Crystal	System	Theory	Remark	Result
Ga₂O₃ in the amorphous phase	Ga atom (bonded to 4 O and 1 H; to 5 O without the defect; 1.78 Å from the defect) at an O vacancy holding two H (charge +2; as one H on metal and a hydroxyl; the missing O was bonded to 3 Ga; nearest metals Ga at 1.8 Å, Ga at 1.8 Å, Ga at 2.6 Å, Ga at 3.1 Å and Ga at 3.5 Å)	LAK on r2SCAN geometries	such values missed their lab check; a learned potential made the glass	⁷¹Ga C_Q -11.7 MHz
amorphous In-Ga-O with In:Ga = 1:1	Ga atom (bonded to 4 O at 1.85 to 1.94 Å), non-defective cell, melt-quench realization 1	r2SCAN with semicore states	such values missed their lab check; a learned potential made the glass; the sign means little, as η is near 1	⁷¹Ga C_Q -12.7 MHz
amorphous 1:3:6 indium-gallium-zinc oxide	Ga atom (bonded to 4 O; 3.96 Å from the defect) at an O vacancy holding one H (charge -1; as H on metal; the missing O was bonded to 1 In, 1 Ga and 1 Zn; nearest metals Ga at 2.1 Å, Zn at 2.3 Å, Zn at 3.1 Å, In at 3.4 Å and Zn at 3.5 Å)	LAK on r2SCAN geometries	such values missed their lab check; a learned potential made the glass; it may ionize in a larger cell; metals trap two of the electrons, and in HSE06 such forms are almost never as stable as charge +1	⁷¹Ga C_Q -18.4 MHz
InGaZnO₄ in the amorphous phase	Ga atom (bonded to 6 O at 1.94 to 2.18 Å), non-defective cell, melt-quench realization 7	HSE06 on r2SCAN geometries	such values missed their lab check; a learned potential made the glass	⁷¹Ga C_Q 13.3 MHz
amorphous 1:1:2 indium-gallium-zinc oxide	Ga atom (bonded to 4 O; 2.78 Å from the defect) at interstitial H (charge -1; as a hydroxyl; nearest metals Zn at 2.4 Å, Zn at 2.4 Å, Zn at 2.5 Å, Ga at 2.8 Å and In at 3.0 Å)	LAK on r2SCAN geometries	such values missed their lab check; a learned potential made the glass; it may ionize in a larger cell; metals trap two of the electrons, and in HSE06 such forms are almost never as stable as charge +1	⁷¹Ga C_Q 6.5 MHz
amorphous In-Ga-Zn oxide (In:Ga:Zn = 1:3:2)	Ga atom (bonded to 4 O; 3.92 Å from the defect) at interstitial H (charge -1; as H on metal; nearest metals Zn at 1.9 Å, In at 1.9 Å, Ga at 2.6 Å, In at 2.8 Å and Zn at 2.8 Å)	LAK on r2SCAN geometries	such values missed their lab check; a learned potential made the glass; usually not the lowest form at this charge; includes a lasting rearrangement of the glass	⁷¹Ga C_Q -20.0 MHz
amorphous 1:4:1 indium-gallium-zinc oxide	Ga atom (bonded to 6 O at 1.92 to 2.05 Å), non-defective cell, melt-quench realization 2	LAK on r2SCAN geometries	such values missed their lab check; a learned potential made the glass	⁷¹Ga C_Q 10.8 MHz
amorphous In-Ga-Zn oxide (In:Ga:Zn = 1:2:1)	Ga atom (bonded to 4 O; 2.79 Å from the defect) at interstitial H (charge -1; as a hydroxyl; nearest metals Ga at 2.4 Å, In at 2.5 Å, Ga at 2.8 Å, Ga at 2.9 Å and In at 3.0 Å)	DFT-r2SCAN	such values missed their lab check; a learned potential made the glass; it may ionize in a larger cell; metals trap two of the electrons, and in HSE06 such forms are almost never as stable as charge +1; includes a lasting rearrangement of the glass; the sign means little, as η is near 1	⁷¹Ga C_Q 9.2 MHz; quadrupolar asymmetry 0.96
amorphous Ga-Zn oxide (Ga:Zn = 5:1)	Ga atom (with a share of the trapped electrons; neighbours O at 1.87, 1.91 and 1.97 Å; nearest metal Ga at 2.43 Å; 1.85 Å from the defect) at an O vacancy holding one H (charge -1; as H on metal; the missing O was bonded to 3 Ga; nearest metals Ga at 1.6 Å, Ga at 1.8 Å, Ga at 2.1 Å, Ga at 3.4 Å and Ga at 3.4 Å)	DFT-r2SCAN	such values missed their lab check; a learned potential made the glass; metals trap two of the electrons, and in HSE06 such forms are almost never as stable as charge +1	⁷¹Ga C_Q -30.6 MHz; quadrupolar asymmetry 0.40
amorphous 1:1:4 indium-gallium-zinc oxide	Ga atom (bonded to 4 O; 3.59 Å from the defect) at an O vacancy (charge 0; the missing O was bonded to 1 In and 3 Zn; nearest metals Zn at 1.5 Å, Zn at 1.7 Å, In at 1.9 Å, Zn at 2.5 Å and Zn at 3.6 Å)	HSE06 on r2SCAN geometries	such values missed their lab check; a learned potential made the glass	⁷¹Ga C_Q 11.6 MHz
amorphous In-Ga-O with In:Ga = 3:1	Ga atom (bonded to 4 O; 3.77 Å from the defect) at an O vacancy holding one H (charge +1; as H on metal; the missing O was bonded to 2 In and 1 Ga; nearest metals Ga at 1.8 Å, In at 2.6 Å, In at 2.6 Å, Ga at 2.9 Å and In at 3.6 Å)	DFT-r2SCAN	such values missed their lab check; a learned potential made the glass	⁷¹Ga C_Q 12.1 MHz; quadrupolar asymmetry 0.74
amorphous In-Ga-O with In:Ga = 1:2	Ga atom (bonded to 6 O; 3.60 Å from the defect) at interstitial H (charge +1; as a hydroxyl; nearest metals Ga at 2.4 Å, In at 2.5 Å, Ga at 2.6 Å, In at 2.7 Å and Ga at 2.8 Å)	LAK on r2SCAN geometries	such values missed their lab check; a learned potential made the glass	⁷¹Ga C_Q -26.1 MHz
amorphous In-Ga-Zn oxide (In:Ga:Zn = 10:1:1)	Ga atom (bonded to 4 O; to 5 O without the defect; 2.37 Å from the defect) at an O vacancy holding one H (charge +1; as H on metal; the missing O was bonded to 2 In, 1 Ga and 1 Zn; nearest metals In at 2.1 Å, Zn at 2.2 Å, In at 2.2 Å, Ga at 2.4 Å and In at 3.6 Å)	LAK on r2SCAN geometries	such values missed their lab check; a learned potential made the glass	⁷¹Ga C_Q 18.2 MHz